First-principles data

hybrid DFT (HSE06) run on Si4O5N2 on Si(001), O atom (bonded to 2 Si at 1.62 to 1.67 Å with an angle of 129°; 1.9 Å from the defect's centre; 5.2 Å into the amorphous Si4O5N2 from the interface) at a Si dangling bond (backed by two N and one O) with added F (charge 0; 4.1 Å into the amorphous Si4O5N2 from the interface) in a stack (remark: one small model of the interface) finished: q_O (IAO, ground state) = -0.90 e